Simulation summary

Task: estimate the r2SCAN+rVV10 result for a shorted capacitor of wurtzite Al0.67Sc0.33N (0001) between Al(111) electrodes (8 cation planes thick, ordered alloy with zigzag chains of the rarer cation, fcc Al strained to fit the film, abrupt single-domain model, polarized from bottom to top, with one N vacancy in the layer of cation plane 7 from the bottom, one per 55 Å², neutral cell, planes counted from the interface that the polarization points away from) (remark: not checked against measurements; an electrode reconstructed).
Answer: layer-resolved density of states at E_F for cation layer 7 0.011 per eV per cation and layer-resolved density of states at E_F for cation layer 8 0.064 per eV per cation

Task: estimate the r2SCAN+rVV10 result for a Pca2_1 Hf₀.₅Zr₀.₅O₂(001) ferroelectric capacitor with Si-terminated CoSi₂(001) electrodes under short-circuit boundary conditions (8 cation planes thick, ordered alloy, fluorite-type CoSi2 strained to fit the film, abrupt single-domain model, polarization counted from cubic fluorite, with 1/2 F added for each outermost cation at its top interface, polarized away from the top interface, planes counted from the interface that the polarization points away from) (remark: not checked against measurements; the electrode is strained by up to 5.1%; an electrode reconstructed).
Answer: layer-resolved density of states at E_F for cation layer 7 0.0053 per eV per cation and layer-resolved density of states at E_F for cation layer 8 0.17 per eV per cation